Simulation summary

Al₃Cu (Pm-3m) was studied in PBE, where its density of states within about 0.4 eV of the Fermi level equals 0.358 states/eV per atom. YLuZn₁₇ (R3m) was studied in r2SCAN, where its density of states within about 0.4 eV of the Fermi level equals 0.222 states/eV per atom and its energy of mixing from Y2Zn17 and Lu2Zn17 in the R-3m structure equals 0.328 meV/atom. Within WC, a neutral aluminum-on-antimony antisite defect (Al_Sb) in a sheet of AlSb (36 atoms/cell) is found to have a density of states within about 0.4 eV of the Fermi level of 0.483 states/eV per atom. A neutral vacancy on the silver sublattice (V_Ag) in Li₂AgSn (Fm-3m) (32 atoms/cell) was studied in PBEsol, where its density of states within about 0.4 eV of the Fermi level equals 0.313 states/eV per atom. A neutral lattice vacancy (V_Rb) (site 1 of 8) in Rb (P1) (24 atoms/cell) was studied in PBE+D4, where its density of states within about 0.4 eV of the Fermi level equals 0.896 states/eV per atom. Molybdenum replacing zirconium (Mo_Zr) (site 2 of 2) in Zr₂VCoH₆ (Amm2) (1 out of 6) was studied in PBE, where its density of states within about 0.4 eV of the Fermi level equals 0.435 states/eV per atom, its spin polarisation near the Fermi level equals -7.13 %, its net spin moment of the cell equals 1.676 μB and its largest spin moment on one atom equals 0.690 μB. Within SCAN, TiTaSi₂ (P-6m2) is found to have a density of states within about 0.4 eV of the Fermi level of 0.423 states/eV per atom. Within LDA, a neutral nitrogen interstitial (Nᵢ) in MgZn2-type ZrRe₂ (36 atoms/cell) (remark: doubtful: the average over energy may be far from the value at the Fermi level itself, and can even change the other way) is found to have a density of states within about 0.4 eV of the Fermi level of 0.888 states/eV per atom. Hf₂VC₃ (Immm) was studied in optB88-vdW, where its density of states within about 0.4 eV of the Fermi level equals 0.345 states/eV per atom. A neutral O interstitial in NbMoS4 (P-6m2) (24-atom cell) was studied in PBE+D3(BJ), where its density of states within about 0.4 eV of the Fermi level equals 0.217 states/eV per atom. A neutral molybdenum-on-rhenium antisite defect (Mo_Re) (site 2 of 2) in Re₃MoO₁₂ (P4/mmm) (32 atoms/cell) was studied in r2SCAN+rVV10, where its density of states within about 0.4 eV of the Fermi level equals 0.185 states/eV per atom. Within PBE, a neutral vacancy on the carbon sublattice (V_C) in Si₃C (P-4m2) (32 atoms/cell) is found to have a density of states within about 0.4 eV of the Fermi level of 0.212 states/eV per atom. Si₃CGe₂ (I-4m2) was studied in GFN1-xTB (tight binding), where its density of states within about 0.4 eV of the Fermi level equals 0.076 states/eV per atom. Within RPBE, CoRh₂Ir (Pmm2) is found to have a density of states within about 0.4 eV of the Fermi level of 1.302 states/eV per atom, a spin polarisation near the Fermi level of -2.42 % and a largest spin moment on one atom of 1.950 μB. Within r2SCAN+SOC, ordered W₀.₅Mo₀.₅GeSi (Amm2) is found to have a density of states within about 0.4 eV of the Fermi level of 0.147 states/eV per atom. Within PBE, a neutral carbon interstitial (Cᵢ) in MoSiC₂ (P6₃mc) (32 atoms/cell) is found to have a density of states within about 0.4 eV of the Fermi level of 0.406 states/eV per atom. Within r2SCAN+SOC, vanadium replacing niobium (next to 6 N) in Nb₃CN₂ (Amm2) (16.7% V doping) (remark: doubtful: the average over energy may be far from the value at the Fermi level itself, and can even change the other way) is found to have a density of states within about 0.4 eV of the Fermi level of 0.426 states/eV per atom. Within PBE+D3(BJ), a neutral tellurium-on-indium antisite defect (Te_In) in InSbTe₃ (R3m) (35 atoms/cell) (remark: doubtful) is found to have a density of states within about 0.4 eV of the Fermi level of 0.285 states/eV per atom. Within PBEsol, a neutral B vacancy (site 2 of 2) in YSc3B8 (P6/mmm) (24-atom cell) is found to have a density of states within about 0.4 eV of the Fermi level of 0.331 states/eV per atom. Within r2SCAN+D3(BJ), a neutral titanium interstitial (Tiᵢ) in 1T-TiS₂ (P-3m1) (27 atoms/cell) is found to have a density of states within about 0.4 eV of the Fermi level of 0.394 states/eV per atom. La₂Ru₆InSi₃ (Pmm2) was studied in vdW-DF-C09, where its density of states within about 0.4 eV of the Fermi level equals 0.810 states/eV per atom. Within LDA, a neutral vacancy on the sulfur sublattice (V_S) (site 5 of 6) in a sheet of PdTaNbS₆ (27 atoms/cell) is found to have a density of states within about 0.4 eV of the Fermi level of 0.266 states/eV per atom. Within PBEsol, HfCoB (P-62m) (remark: doubtful: the average over energy may be far from the value at the Fermi level itself, and can even change the other way) is found to have a density of states within about 0.4 eV of the Fermi level of 0.443 states/eV per atom. Within TPSS, lead replacing indium (Pb_In) in L21 LuAu₂In (1 out of 8) is found to have a density of states within about 0.4 eV of the Fermi level of 0.336 states/eV per atom. Within r2SCAN, Nb₃Se₂S₄ (P1) (remark: doubtful) is found to have a density of states within about 0.4 eV of the Fermi level of 0.668 states/eV per atom. ZrTi₅N₆ (C2/m) was studied in PBE, where its density of states within about 0.4 eV of the Fermi level equals 0.430 states/eV per atom. ordered In₀.₇₅Ga₀.₂₅Sb (P3m1) was studied in PBE+D3, where its density of states within about 0.4 eV of the Fermi level equals 0.048 states/eV per atom. Within WC, Li₇Pb₂ (Cmmm) is found to have a density of states within about 0.4 eV of the Fermi level of 0.191 states/eV per atom. Within r2SCAN+rVV10, FeNi2Ge (P4/mmm) (remark: not the ground state) is found to have a density of states within about 0.4 eV of the Fermi level of 0.607 states/eV per atom, a spin polarisation near the Fermi level of -22.31 % and a largest spin moment on one atom of 2.621 μB. Within PBE, Sc2Ni2In (P4/mbm) (remark: doubtful: the average over energy may be far from the value at the Fermi level itself, and can even change the other way) is found to have a density of states within about 0.4 eV of the Fermi level of 0.737 states/eV per atom. Within PBEsol, gallium replacing aluminum (Ga_Al) in ZnAl₂ (P-3m1) (5.56% gallium-substituted, -3% equibiaxial strain in (0001) ∥ cubic {111}) is found to have a density of states within about 0.4 eV of the Fermi level of 0.320 states/eV per atom. Silver replacing ruthenium (Ag_Ru) in RuPt (P4/mmm) (1-in-16 doping, with -1.6% equibiaxial strain parallel to (001)) was studied in r2SCAN, where its density of states within about 0.4 eV of the Fermi level equals 1.182 states/eV per atom.